Crystal  Symmetry  System  Functional  Remark  Result
bare, unpassivated (110) RuAl  -  surface Al atom (bonded to 6 Ru and 2 Al, and to Si of the adsorbate; 0.2 Å above the adsorbate-free surface's top heavy atom) beside reacted SiH3(NiPr2) (split into C6H15NSi (on Al and Ru) and 2 × H (on Ru)), 1.00 nm⁻² coverage  PBEsol ΔSCF on r2SCAN+rVV10 geometries  its lab check passed, but had no case like this; its calibration, in a metal, may not carry over; other products may be lower  binding energy of the Al 2p3/2 photoemission line (zero at the Fermi level, calibrated using one measured line) 72.34 eV
an O vacancy near the interface of amorphous Al2O3 on amorphous In3GaZn2O8  -  0.6 Å into the amorphous In3GaZn2O8 from interface 2, at a site bonded to 1 Al + 1 Ga + 1 In  DFT-r2SCAN  one site in one model; shallow levels aren't counted; a lower structure may be missing  thermodynamically stable charge state for all Fermi levels in the gap of amorphous In3GaZn2O8 2 e
H at an interstitial site in amorphous InGaZnO4 formed by cooling at 270 K/ps  -  charge +1, H bonded to an O whose In neighbours lie at 2.15, 2.18, 2.43 Å, next O at 1.89 Å from the H  DFT-r2SCAN  a learned potential made the glass; this method's wavenumbers just missed their lab check  harmonic wavenumber of the O–H stretching mode 3494 1/cm; d(O–H) 0.978 Å; net charge on H by Bader partitioning 0.61 e
Mo  Im-3m  self-supporting film (orientation (111), thickness 0.73 nm), slab of 8 atomic layers, ordered H adlayer (5.8 atoms/nm²) on the top surface  PBEsol on rescaled r2SCAN geometries  this method missed its lab check on elements' work functions  (Φ_top + Φ_bottom)/2 4.13 eV
single Cu atom adsorbed at the B step edge (triangular microfacet) of Pt(111)  -  -  transition-state theory on PBEsol  the same calculation in r2SCAN+rVV10 missed its lab check on barriers  rate constant k(25 °C) per path for terrace hops 2.3e+09 s⁻¹; rate constant k(100 °C) per path for terrace hops 9.3e+09 s⁻¹; rate constant k(250 °C) per path for terrace hops 4.6e+10 s⁻¹; rate constant k(400 °C) per path for terrace hops 1.1e+11 s⁻¹
gas-phase fragmentation of the SnHI⁻ anion to SnH⁻ and atomic iodine  -  -  ωB97M-V//ωB97X-D3(BJ)  not checked against measurements  energy of dissociation at 0 K 3.10 eV
PdBi  P6_3/mmc  -  RPBE  not checked against measurements  ρ₀λ product along a (constant mean free path approximation) 10.0 ×10⁻¹⁶ Ω m²; c-axis ρ₀λ figure of merit in the constant-mean-free-path approximation 12.1 ×10⁻¹⁶ Ω m²; orientation-averaged ρ₀λ figure of merit in the constant-mean-free-path approximation 10.6 ×10⁻¹⁶ Ω m²
β-Si3N4(0001) termination carrying 6.0 NH2 + 6.0 NH per nm²  -  Cl atom (bonded to Si; Cl-Si 2.28 Å; one of 2 alike) of intact adsorbed Si2Cl6, 0.67 nm⁻² coverage  r2SCAN ΔSCF on r2SCAN+rVV10 geometries  not checked against measurements  Cl 2p3/2 XPS chemical shift referenced to the Cl atom bonded to Si in the free Si2Cl6 molecule -4.13 eV; Cl 2p3/2 XPS shift due to initial-state effects, relative to Si-bound Cl in Si2Cl6 vapor -2.85 eV; final-state contribution to the Cl 2p3/2 core-level shift relative to Cl bonded to Si in gas-phase Si2Cl6 -1.28 eV
GaAs  -  arsenic vacancy (V_As), lowest-energy configuration for each charge state  DD-r2SCAN  -  (+1/−1) thermodynamic transition level above the valence band edge 0.76 eV; linear pressure coefficient of ε(+1/-1) − E_VBM -56 meV/GPa; linear pressure coefficient of E_CBM − ε(+1/-1) 170 meV/GPa
reaction C2F5CH2OH⁺(g) → CF3CF2CH2O(g) + H⁺(g)  -  parent molecule: 2,2,3,3,3-pentafluoro-1-propanol  ωB97M-V//ωB97X-D3(BJ)  not checked against measurements  energy of dissociation at 0 K 7.10 eV
gas-phase ion-pair formation e⁻ + c-C2H4O → C2H3O⁺ (SMILES [CH]1CO1) + H⁻ + e⁻  -  parent molecule: ethylene oxide  CCSD(T)//ωB97X-D3(BJ)  not checked against measurements  thermodynamic energy threshold E_thr at 0 K 11.21 eV
α-cristobalite SiO2(101) surface with 4.9 single silanol groups per nm²  -  C atom (bonded to 3 H and O; one of 3 alike) of intact adsorbed Al(OMe)3, 0.61 nm⁻² coverage  r2SCAN ΔSCF on r2SCAN+rVV10 geometries  not checked against measurements  core-level C 1s binding-energy shift (relative to C bonded to 3 H and O in gaseous Al(OMe)3) -0.39 eV; initial-state part of the C 1s shift (relative to C bonded to 3 H and O in gaseous Al(OMe)3) 0.22 eV; final-state (screening) part of the C 1s shift (relative to C bonded to 3 H and O in gaseous Al(OMe)3) -0.61 eV
WOBr2 on W(110)  -  -  rev-vdW-DF2  this method missed its lab check on binding energies; some starts fell apart, so it may be short-lived  adsorption Gibbs free energy ΔG_ads(T, p) at T = 200 °C and p = 10 Pa, harmonic approximation -3.85 eV; adsorption Gibbs free energy ΔG_ads(T, p) at T = 300 °C and p = 10 Pa, harmonic approximation -3.55 eV; adsorption Gibbs free energy ΔG_ads(T, p) at T = 400 °C and p = 10 Pa, harmonic approximation -3.25 eV
P21/c Hf0.5Zr0.5O2 co-doped with 6.25% Y and 6.25% Gd on the cation sublattice, charge-compensated by vacancies on 3.12% of O sites  -  fully relaxed Hf14Zr14Y2Gd2O62 supercell, one special quasi-random structure  DFT-HSE06  not checked against measurements  shortest lattice parameter of the pseudocubic cell 5.184 Å; intermediate pseudocubic lattice constant 5.215 Å; length of the longest pseudocubic cell edge 5.339 Å
amorphous indium-gallium oxide (1:1 In:Ga)  -  O atom (bonded to 1 In and 2 Ga; 3.11 Å from the defect) at an O vacancy (charge 0; the missing O was bonded to 3 In and 1 Ga; nearest metals Ga at 1.8 Å, In at 1.8 Å, In at 2.2 Å, In at 2.5 Å and Ga at 3.3 Å)  DFT-r2SCAN  such values missed their lab check; a learned potential made the glass  C_Q(¹⁷O) 2.42 MHz; asymmetry parameter of the nuclear quadrupole interaction 0.53
titanium–tellurium neutral-atom pair in isolation  -  lowest state identified, negative values mean the tellurium end is negative  scalar-relativistic r2SCAN  -  electric dipole moment at an internuclear distance of 0.25 Å -1.39 D; electric dipole moment at an internuclear distance of 0.3 Å 0.82 D; electric dipole moment at an internuclear distance of 0.35 Å 1.85 D; electric dipole moment at an internuclear distance of 0.4 Å 0.13 D; electric dipole moment at an internuclear distance of 0.45 Å -0.28 D; electric dipole moment at an internuclear distance of 0.5 Å -5.52 D